DFT results

Sn5SiGe6 (P3m1) (-3% biaxial strain in the (0001) plane, other dimensions held) was studied in PET-OMAD-S (machine-learned potential), where its energy relative to the unstrained cell equals 20.96 meV/atom and its mean in-plane stress, positive in tension equals -4.369 GPa.

CaAg2Se4 (I41/a) (at 4 GPa) was studied in GAM, where its calculated smallest direct gap equals 1.173 eV.

Ta2IrNi8 (C2/m) (+1.5% biaxial strain in the (001) plane) was studied in optPBE-vdW, where its calculated band gap equals 0.00 eV.

Within PET-MAD-S 1.6 (machine-learned potential), Ba2Ir2Al7Cd (P2/m) is found to have a formation energy of -0.51 eV/atom.

Within HSE06+D3, CH4 (methane) (I-43m) (at 1 GPa) (remark: doubtful: two programs disagree under rVV10) is found to have a hole mass (harmonic mean over directions) of 1.623 m_e.

Within DFT-r2SCAN, RuPd3 (Pm-3m) is found to have a density of states within about 0.2 eV of the Fermi level of 1.470 states/eV per atom.

V5Ru (P4/mmm) was studied in BEEF-vdW (remark: doubtful: it includes the strain energy of another functional's geometry), where its formation energy equals -0.20 eV/atom.

Within DFT (LDA), ScBiS3 (R3c) (+2% biaxial strain in the (0001) plane, other dimensions held) is found to have a calculated smallest direct gap of 1.593 eV.

Pb3Si3N8 (P-6) was studied in MS1, where its volume equals 13.9 Å³/atom.

Within DFT (LDA), WMn2InB4 (Pmmm) (remark: doubtful) is found to have a formation energy of -0.25 eV/atom.

Ba2CuInO3S (P4/nmm) was studied in M06-SX, where its calculated smallest direct gap equals 2.081 eV and its median energy of the optical transitions equals 8.230 eV.

V5Al4 (I4/mmm) (-0.5% biaxial strain in the (110) plane) was studied in DFT-r2SCAN, where its calculated band gap equals 0.00 eV.

Ba2GdSbO6 (Fm-3m) was studied in DFT-PBEsol, where its electron effective mass equals 0.36 m_e.

TiIrSi (Pnma) (-1% uniaxial strain along [001]) was studied in PET-OMAD-S (machine-learned potential), where its volume equals 14.2 Å³/atom.

Within r2SCAN+rVV10, Ta2CoNiSi4 (Pm) is found to have a formation energy of -0.38 eV/atom.

MoNi8 (I4/mmm) was studied in DFT-PBEsol, where its lattice constant a equals 7.434 Å, its lattice constant c equals 3.523 Å, its density equals 9.647 g/cm³ and its mean distance to the nearest neighbour equals 2.472 Å.